reaction Ru(CH3)Cp(CO)2* → Ru(CH2)Cp(CO)2* + H* on Ru(0001) precovered with 10.1 O per nm², slab area 1.59 × 10⁻¹⁴ cm² per cell
functional: r²SCAN+rVV10//rev-vdW-DF2
remark: the same calculation in rev-vdW-DF2 missed its lab check on clean surfaces' barriers
barrier height from the adsorbed reactant to the transition state: 1.84 eV

reaction chd* → cyclo[CH2CHCHCHCHCH]* + H* on Mo/Si-terminated tetragonal MoSi2(110), chd: 1,3-cyclohexadiene
functional: r²SCAN+rVV10//rev-vdW-DF2
remark: the same calculation in rev-vdW-DF2 missed its lab check; the barrier may be too low, as DFT didn't follow the whole path
barrier height from the adsorbed reactant to the transition state: 1.17 eV
TS energy vs. gas-phase reactant: -0.92 eV

MoOF₄* → MoF₄* + O* on Mo(110) precovered with 10.7 H/nm², slab area 1.12 × 10⁻¹⁴ cm² per cell
functional: rev-vdW-DF2
remark: this method missed its lab check on clean surfaces' barriers
barrier height from the adsorbed reactant to the transition state: 0.26 eV
TS energy vs. gas-phase reactant: -2.69 eV
change in apparent activation energy relative to the clean surface, both measured from the gas phase: 0.78 eV

surface reaction Rh(CH₂CHCH₂)(CO)₂(ads) → Rh(CO)₂(ads) + CH₂CHCH₂(ads) on Al/Rh-terminated RhAl(110) with preadsorbed Rh at a coverage of 15.8 nm⁻², slab area 1.01 × 10⁻¹⁴ cm² per cell
functional: rev-vdW-DF2
remark: this method missed its lab check on clean surfaces' barriers; it may split as it lands; the saddle is mainly another motion than the bond's breaking
barrier height from the adsorbed reactant to the transition state: 1.33 eV